Simulation summary

We ran r2SCAN meta-GGA on an O atom (bonded to 3 In and 1 Ga; 3.34 Å from the defect) at interstitial H (charge +1; as a hydroxyl; nearest metals In at 2.4 Å, In at 2.8 Å, Zn at 2.8 Å, In at 2.8 Å and In at 2.9 Å) in amorphous 3:1:1 indium-gallium-zinc oxide (remark: not checked against measurements; a learned potential made the glass; without the cell's charged background, about 0.2 eV higher per unit of positive charge; with the core hole its sign may differ) and found that its initial-state O 1s binding-energy shift (relative to its element's mean in the defect-free film) is 0.88 eV and its initial-state O 1s binding-energy shift (relative to the same atom without the defect) is 0.01 eV. When the rock-salt MgO Σ17 (530)[001] symmetric tilt grain boundary is calculated with DFT (PBEsol) (remark: from thin grains and few k-points, so it can be tenths of an eV off; a lower structure may exist), the highest occupied level relative to the bulk valence band maximum is 0.02 eV and the lowest empty level relative to the bulk conduction band minimum is -1.22 eV. When Br-for-Se substitution in a freestanding 2H-phase WSe2 monolayer is calculated with dielectric-dependent range-separated hybrid r2SCAN, the most stable charge with Fermi level in mid gap is 1 e, the highest stable charge is 1 e and the lowest stable charge is -1 e. When the S_O defect in m-HfO2 (charge +3, spin 1/2, on the O site with 3 Hf at a mean 2.08 Å, about C1 symmetry, nucleus: O with 3 Hf at 2.06 to 2.15 Å, 2.53 Å from the atom with the most spin) is calculated with HSE06 hybrid DFT (remark: this charge is never the stable one), the principal ¹⁷O hyperfine value (smallest in size) is -12.6 MHz, the principal ¹⁷O hyperfine value (middle in size) is -12.6 MHz, the principal ¹⁷O hyperfine value (largest in size) is -55.6 MHz and the core-polarization part of the isotropic ¹⁷O hyperfine coupling is 11.8 MHz. We ran rev-vdW-DF2//r2SCAN+rVV10 on the reaction H* + H* → H2(g) (recombinative desorption) at the two atoms of one dimer (Si-H and Si-H) on H-covered Si(001)-2×1, strained by −1.5% in its plane (2.29 nm² cell) (remark: not checked against measurements) and found that its reaction energy (to the separated products) is 1.96 eV, its reaction energy (to the adsorbed products, before desorption) is 1.89 eV and its desorption energy of the gaseous product is 0.07 eV. We ran r2SCAN+rVV10 on ZrO2 (T phase, P42/nmc symmetry) (coherent with the (011) plane of the polar phase at -3% biaxial strain, in its own most stable orientation) (remark: not checked against measurements) and found that its mean optical permittivity is 5.06. We ran ωB97M-V/SMD//B3LYP-D4 on the aqueous cleavage of the Si-N bond of Si(NH2)2F-NHSiH3 (a cluster model of silicon nitride) by HF2⁻ (4 further explicit waters, etchant at 1 mol/L, a second alternative to the lowest path found, associative path) (remark: this method missed its lab check; ωB97M-V's Si-N barriers are far below those from measured etch rates) and found that its Gibbs energy barrier at 25 °C (largest rise from the reactants or any minimum reached first) is 56.9 kJ/mol. When the second intermediate in the aqueous cleavage of the Si-O bond of Si(OH)3-OH by NH2OH (by its O) (3 further explicit waters, etchant at 1 mol/L, associative path; at this point: adduct) is calculated with ωB97M-V/SMD//B3LYP-D4, the Si-O Wiberg bond order (bond to the leaving group) is 0.38, the intrinsic atomic orbital charge on the central Si is 1.88 e and the intrinsic atomic orbital charge on the leaving O is -0.70 e. We ran harmonic transition-state theory on rev-vdW-DF2 on the reaction HF* → F* + H* on Si-terminated tetragonal MoSi2(112) precovered with 14.5 F per nm² (1.24 nm² cell) (remark: this method missed its lab check on clean surfaces' barriers; the layer has a lower arrangement that the search missed; the surface itself rearranges; the layer rearranges into a higher form than its reference, and a lower one may exist; may include a further rebuilding of the surface) and found that its log10 of the reaction probability per collision from the gas (300 °C, if the layer doesn't block it) is -7.8. When tetragonal (P42/nmc) HfO2 with Y on 6.25% of the cation sites and compensating vacancies on 1.56% of the O sites (clamped to the polar phase's (001) plane at 0% biaxial strain, in its own lowest orientation, one quasi-random Hf30Y2O63 cell) is calculated with DFT (PBEsol) (remark: not checked against measurements; the tetragonal cell is distorted, and is tetragonal only on average), the mean optical permittivity is 5.05. We ran r2SCAN+rVV10 on the reaction C2F3O2* + H2 → CF3COOH + H* at a full inhibitor layer of CF3COOH (bound by CF3COOH + OH* → C2O2F3* + H2O; 3.6 per nm²) on amorphous Al2O3 with 7.2 OH per nm² (1.11 nm² cell) (remark: one patch of a glass that a learned potential made; the slab has a lower form) and found that its length of the new H-Al bond in the product is 1.62 Å. We ran LC-ωPBE-D3(BJ)/SMD//B3LYP-D4 on Ge-Si bond oxidation in an aqueous medium with HO2⁻ as the oxidant (SiGe represented by a Ge(GeH3)2(OH)-SiH3 cluster) (stepwise oxidation mechanism, 3 additional explicit waters, etchant concentration 1 mol/L) (remark: this method missed its lab check; a lower path may exist; ωB97M-V's barriers for Ge and SiGe are far above those from measured etch rates) and found that its Gibbs energy barrier at 25 °C (largest rise from the reactants or any minimum reached first) is 54.1 kJ/mol and its log10 of the Eyring rate per bond in s⁻¹ (25 °C, 1 mol/L of etchant) is 3.3. When an isolated neutral Cr–Fe atom pair (minimum-energy electronic state among those found) is calculated with scalar-relativistic r2SCAN, the highest occupied orbital energy (0.2 Å apart) is -3.20 eV, the highest occupied orbital energy (0.25 Å apart) is -5.27 eV, the highest occupied orbital energy (0.3 Å apart) is -5.79 eV, the highest occupied orbital energy (0.35 Å apart) is -6.39 eV, the highest occupied orbital energy (0.4 Å apart) is -6.00 eV and the highest occupied orbital energy (0.45 Å apart) is -4.40 eV. We ran PBE0-D3(BJ)//ωB97X-D3(BJ) on gaseous CCl3I (name: trichloroiodomethane) and found that its vertical ionization energy is 9.69 eV. We ran PBE0-D3(BJ) on the gas-phase reaction Ta(NEt2)5 + NH3 → Ta(NH2)(NEt2)4 + HNEt2 and found that its magnitude of the transition state's imaginary frequency is 1287 cm-1, its N-H distance in the transition state (breaking bond) is 1.252 Å, its Ta-N distance in the transition state (breaking bond) is 2.345 Å, its N-H distance in the transition state (forming bond) is 1.344 Å and its Ta-N distance in the transition state (forming bond) is 2.263 Å. When O interstitial in amorphous In-Ga-Zn-O (In:Ga:Zn = 1:1:2) (at a site where it rests at charge 0 as a peroxide ion, with O bonded to Ga at 2.13 Å, Zn at 2.16 Å, In at 2.22 Å, and O bonded to Ga at 1.91 Å, Zn at 2.10 Å, Zn at 2.11 Å) is calculated with HSE06 (relaxed in HSE06) (remark: a learned potential made the glass; not checked against measurements, and a related check on crystals missed; the RPA puts such levels lower in energy; one site in one model; includes a lasting rearrangement of the glass), the transition level below conduction band (0/-2) is 0.91 eV. When an In atom (with a share of the trapped electrons; neighbours O at 2.09, 2.24, 2.30, 2.35 and 2.61 Å; nearest metal In at 2.83 Å; 2.66 Å from the defect) at interstitial H (charge -1; as a hydroxyl; nearest metals In at 2.4 Å, In at 2.7 Å, In at 2.7 Å, In at 2.7 Å and In at 2.8 Å) in amorphous ternary oxide containing indium and zinc in a mole ratio of 5 to 1 is calculated with r2SCAN meta-GGA (remark: a learned potential made the glass; it may ionize in a larger cell; metals trap two of the electrons, and in HSE06 such forms are almost never as stable as charge +1), the gain of s electrons in the atom's sphere (relative to the same atom without the defect) is 0.11. When gaseous ZrO⁻ (doublet, anion of: zirconium monoxide) is calculated with ωB97X-D3(BJ), the zero-point energy is 0.057 eV and the harmonic wavenumber is 922 cm-1. We ran rev-vdW-DF2 on substitutional Ga at the Al site 2.1 Å below the Al/Ru-terminated RuAl(110) surface and found that its height of Ga above the clean surface's top atoms is -2.11 Å, its displacement of Ga from the lattice site is 0.01 Å, its distance from Ga to the nearest Ru is 2.57 Å, its distance from Ga to the nearest Al is 3.00 Å, its Bader charge of Ga is 0.43 e and its largest displacement of a host atom is 0.02 Å. When HF2⁻ attack on GeH3-H in water leading to Ge–H cleavage (reactants plus 3 explicit H2O, etchant conc. 1 M, direct non-adduct route) is calculated with LC-ωPBE-D3(BJ)/SMD//B3LYP-D4 (remark: this method missed its lab check; the change with temperature is unreliable; ωB97M-V's barriers for Ge and SiGe are far above those from measured etch rates), the log10 of the Eyring rate per bond in s⁻¹ (80 °C, 1 mol/L of etchant) is -8.1. When the gas-phase dissociation SiF2(NEt2)⁺ → SiF(NEt2) + F⁺ is calculated with ωB97M-V//ωB97X-D3(BJ) (remark: not checked against measurements), the dissociation energy at 0 K is 14.93 eV. We ran scalar-relativistic r2SCAN on an isolated neutral Mn–Pt atom pair (minimum-energy electronic state among those found) and found that its highest occupied orbital energy (0.7 Å apart) is -4.52 eV, its highest occupied orbital energy (0.8 Å apart) is -4.07 eV, its highest occupied orbital energy (0.9 Å apart) is -4.17 eV, its highest occupied orbital energy (1 Å apart) is -4.29 eV, its highest occupied orbital energy (1.1 Å apart) is -4.17 eV and its highest occupied orbital energy (1.2 Å apart) is -3.02 eV. We ran RPBE//rev-vdW-DF2 on the reaction Ir(acac)3* → Ir(CH3C(O)CC(CH3)O)(acac)2* + H* on Ir(111) precovered with 1.9 acac per nm² (1.61 nm² cell, acac: acetylacetonate) (remark: the barrier may be too high, as the path starts above the reactants' lowest state; it binds differently on the clean surface) and found that its energy of the transition state less that on the clean surface, both relative to the gas is 2.88 eV. We ran ωB97M-V//PBE0-D3(BJ) on the gas-phase reaction YH3 + H2O → YH2(OH) + H2 (remark: not checked against measurements; the reactants first form a complex; the barrier from the reactants' complex may be much higher) and found that its activation enthalpy at 298 K (one step, from separated reactants) is -108.7 kJ/mol, its Gibbs energy of activation at 298 K and 1 bar (one step, from separated reactants) is -69 kJ/mol, its Gibbs energy of activation at 500 K and 1 bar (one step, from separated reactants) is -42 kJ/mol and its Gibbs energy of activation at 700 K and 1 bar (one step, from separated reactants) is -15 kJ/mol. We ran r2SCAN + spin-orbit coupling + a Boltzmann size-effect model on CuAuSn (space group I4/mmm) (averaged over orientations, single crystal with fully diffuse surfaces) (remark: not checked against measurements; its bulk resistivity comes from a calculation that missed its lab check) and found that its thin-film resistivity at 295 K (5 nm thick) is 24.5 μΩ cm, its thin-film resistivity at 295 K (10 nm thick) is 18.7 μΩ cm, its thin-film resistivity at 295 K (20 nm thick) is 15.6 μΩ cm and its thin-film resistivity at 295 K (50 nm thick) is 13.8 μΩ cm. When the initial uptake of tricarbonyl(1,3-cyclohexadiene)ruthenium after the inhibitor aniline (100 Pa; a full layer wherever it stays) on bare Ru(0001) surface relative to amorphous SiO2 with 4.1 OH nm⁻² (gas-phase precursor at a pressure of 10 Pa) is calculated with transition-state theory on r2SCAN+rVV10 (no better than guessing on published processes) (remark: this method missed its lab check on sticking probabilities; first steps on ideal surfaces, not a film's selectivity; one patch of a glass that a learned potential made; the limits are for a further step that takes 1 s or no time; the slab has a lower form; this approach missed its lab check on selectivity; uptake on Ru(0001) is rough; uptake on SiO2 may be too low), the lower limit of log10 of the uptake rate on Ru(0001) over that on SiO2 (150 °C) is 4.6, the lower limit of log10 of the uptake rate on Ru(0001) over that on SiO2 (250 °C) is 4.8, the lower limit of log10 of the uptake rate on Ru(0001) over that on SiO2 (350 °C) is 4.9, the upper limit of log10 of the uptake rate on Ru(0001) over that on SiO2 (150 °C) is 12.4, the upper limit of log10 of the uptake rate on Ru(0001) over that on SiO2 (250 °C) is 13.5 and the upper limit of log10 of the uptake rate on Ru(0001) over that on SiO2 (350 °C) is 12.0. When a Si atom (in Cl2HSi; bonded to H and 2 Cl, and to O of the surface) of the adsorbed product of the step O-H* + SiHCl3 → O-SiHCl2* + HCl on α-cristobalite SiO2(101) with 4.9 single silanols per nm² (coverage 0.61 per nm²) is calculated with HSE06 ΔSCF on r2SCAN+rVV10 geometries (remark: its lab check passed, but had no case like this; the product may have lower forms), the core-level Si 2p3/2 binding energy (from the vacuum level of the adsorbate-free surface, calibrated to one measured line) is 109.38 eV and the core-level Si 2p3/2 binding-energy shift (relative to the substrate's own line) is 0.69 eV. When the reaction HfCp2Cl2 → C10H9Cl2Hf* + H* (by C-H scission; HfCp2Cl2 = dichlorobis(cyclopentadienyl)hafnium) on bare Mo(110) surface (simulation cell cross-section 1.12 nm²) is calculated with r2SCAN+rVV10 (remark: not checked against measurements), the reaction energy (from the separated reactants to the adsorbed products, with the surface annealed) is -4.61 eV. When the reaction N-H* + HfCl4 → N-HfCl3* + HCl at a full inhibitor layer of dichlorodimethylsilane (bound by SiMe2Cl2 + H* → SiC2H6Cl* + HCl; 2.6 per nm²), less one molecule per cell, on amorphous Si3N4 film surface with NH2 and NH site densities of 4.3 and 4.3 nm⁻², respectively (simulation cell cross-section 1.16 nm²) is calculated with optB88-vdW//r2SCAN+rVV10 (remark: not checked against measurements; from a constrained structure, not a true saddle; its edge-sharing tetrahedra may be unusually reactive; one patch of a glass that a learned potential made; the products lie above the transition state; the slab has a lower form), the transition-state energy (relative to the separated reactants) is -0.53 eV and the shift of the transition-state energy by the inhibitor (inhibited less uninhibited surface, each at its best site) is 0.70 eV. We ran DFT-LDA on SrZrO3 (perovskite) (coherent (001) layer, biaxial misfit strain u_m = +2%, Pnma phase) (remark: not checked against measurements) and found that its strain energy relative to the stress-free cell is 51.5 meV per formula unit and its mean in-plane stress (positive if tensile) is 6.2 GPa. We ran DD-PBE0 on substitutional Cl on the O site in amorphous In-Ga-O (In:Ga = 1:1) (O site with Ga–O = 1.83 Å and In–O = 2.11, 2.16 Å before defect formation, E_F = E_CBM, chemical potentials from ½Cl2 and ½O2) (remark: a learned potential made the glass; not checked against measurements; one site in one model) and found that its formation energy (charge +1) is 2.37 eV and its formation energy (charge -1) is 3.44 eV. As measured, Cu3AsSe4 (I-42m) has a = 5.57, c = 10.957 Å (298 K). We ran r2SCAN meta-GGA on famatinite-type Cu3AsSe4 and found that its lattice constant a is 5.566 Å and its lattice constant c is 11.058 Å.